DFT results

r²SCAN gives the Cl dopant at the O site of amorphous In-Ga-O with cation ratio In:Ga = 2:1 (charge +1, as a chloride ion, with Cl bonded to In at 2.41 Å, In at 2.50 Å, In at 2.56 Å, In at 2.94 Å) (remark: a learned potential made the glass) a highest local vibrational mode frequency of the defect (harmonic, frozen host) of 366 cm-1 and a Bader charge on that Cl atom of -0.65 e.